DFT results

Formula  Symmetry  System  Functional  Remark  Result
tetragonal Ba2ZnN2  I4/mmm, No. 139  temperature: 600, bands: hse06, carriers: holes, doping: 19  phonons at Γ and the response to a field (r²SCAN)  -  static permittivity, as AMSET was given it 28.6; polar phonon's effective energy 36 meV
Ca2Nd2O3N  R-3m  (01-18) surface  DFT (r2SCAN)  -  surface energy 0.90 J/m²
hexagonal Ta4WGa3C  P6_322, No. 182  (21-30) face  DFT (r2SCAN)  -  surface energy 2.44 J/m²
hexagonal ZrTa3NbN6  P6_322, No. 182  -  DFT (r2SCAN)  -  density 10.79 g/cm³; energy above competing phases 11 meV/atom; cohesive energy 7.33 eV/atom; states at Fermi level 0.07 per eV per atom
rhombohedral Cu3ZnS3Cl  R3m, No. 160  -  DFT (r2SCAN)  -  density 4.34 g/cm³; energy above competing phases 49 meV/atom; cohesive energy 3.44 eV/atom; states at Fermi level 0.71 per eV per atom
ScHfOsIr  F-43m  -  DFT (r2SCAN)  -  density 14.95 g/cm³; energy above competing phases 37 meV/atom; cohesive energy 7.32 eV/atom; states at Fermi level 0.13 per eV per atom
Be2SiC2  P-4m2  -  DFT (r2SCAN)  -  shear modulus 232 GPa; Young's modulus 513 GPa
NbOF3  P212121  -  DFT (r2SCAN)  -  formation energy -3.26 eV per atom
Rb2Ba2SbP  P-6m2  -  DFT (r2SCAN)  -  bulk modulus 26 GPa
monoclinic BaYAlTiO6  Cm, No. 8  (112) face  DFT (r2SCAN)  -  surface energy 1.28 J/m²
27R-SiC  R3m, No. 160  -  DFT (r2SCAN)  -  lattice thermal conductivity in its best direction at 300 K by the Boltzmann equation in r2SCAN 398.86 W/(m K)
rhombohedral Ga3GeTe2  R3m, No. 160  -  r²SCAN+rVV10  -  formation energy -0.21 eV per atom
tetragonal LiCu2TaS4  P-42m, No. 111  temperature: 300  hybrid DFT (HSE06)  -  lattice thermal conductivity along c at 300 K by the Boltzmann equation in HSE06 1.89 W/(m K)
rhombohedral NaSc(TeO3)2  R3, No. 146  -  HSE06+D3  -  magnetic moment 0.00 μB per atom
orthorhombic Sr2Ga2O5  Ima2, No. 46  -  hybrid DFT (HSE06)  -  volume 13.2 Å³ per atom
triclinic Cd2ZnGaSi2As5S  P1, No. 1  (010) face  DFT (r2SCAN)  -  surface energy 0.61 J/m²
monoclinic Ca2Tm2Cu5O10  P2_1/c, No. 14  temperature: 300  Boltzmann equation in r²SCAN+U  without scattering by spins  mean lattice thermal conductivity in r2SCAN+U at 300 K 4.33 W/(m K); lattice thermal conductivity in its worst direction at 300 K by the Boltzmann equation in r2SCAN+U 3.65 W/(m K); ratio of the best direction's lattice thermal conductivity to the worst's at 300 K by the Boltzmann equation in r2SCAN+U 1.39
orthorhombic HoGaO3  Pnma, No. 62  -  hybrid DFT (HSE06)  4f levels left out  calculated band gap 5.75 eV
orthorhombic GdReCo  Imma, No. 74  (001) face  DFT (r2SCAN)  -  surface energy 1.98 J/m²
AuSbTe  P-1  -  r²SCAN+rVV10  -  magnetic moment 0.00 μB per atom
trigonal Cu2ZnGaSi2P3S3  P3_1, No. 144  (10-10) face  r²SCAN+rVV10  may be polar  surface energy 0.94 J/m²
orthorhombic Hf2Zr2CuAu  Cmmm, No. 65  -  DFT (r2SCAN)  -  volume 19.9 Å³ per atom
rhombohedral AlTi3Si3O12N  R3, No. 146  -  DFT (r2SCAN)  -  volume 10.3 Å³ per atom
cubic InCr2Te4  Fd-3m, No. 227  -  DFT (r2SCAN)  -  density 5.89 g/cm³; energy above competing phases 15 meV/atom; cohesive energy 3.09 eV/atom; states at Fermi level 0.33 per eV per atom
Re8OsPt  P21/m  -  DFT (r2SCAN)  -  reflectance at 58.4 nm by TDDFT 45.5 %; reflectance at 30.4 nm by TDDFT 0.46 %; depth of absorption at 58.4 nm by TDDFT 3.9 nm; depth of absorption at 30.4 nm by TDDFT 29.3 nm
LuTiTaO6  P21/c  (100) surface  DFT (r2SCAN)  -  surface energy 1.29 J/m²
cubic SnGe4S6  F-43m, No. 216  -  DFT (r2SCAN)  -  formation energy -0.29 eV per atom
rhombohedral TlY4InTe8  R-3m, No. 166  -  vdW-DF3-opt2  -  volume 33.4 Å³ per atom
LiCu2VO4  Pmn21  -  hybrid DFT (HSE06)  -  highest vibration at Γ, without the longitudinal shift, in HSE06 801 cm⁻¹; strength of the strongest infrared line in HSE06 1268 km/mol per formula unit; strength per volume of all the infrared lines in HSE06 56.37 km/mol per Å³; share of the strongest infrared line in the strength of all, in HSE06 25 %; frequency of the strongest infrared line in HSE06 762 cm⁻¹
Ba2TiMoO6  Fm-3m  -  r²SCAN, from the optical spectrum  -  plasma energy of the free electrons 2.33 eV
trigonal PtAu3H  P3m1, No. 156  -  DFT (r2SCAN)  -  calculated band gap 0.00 eV
K3CuO2  P41212  -  r²SCAN+U  -  density 2.94 g/cm³; energy above competing phases -58 meV/atom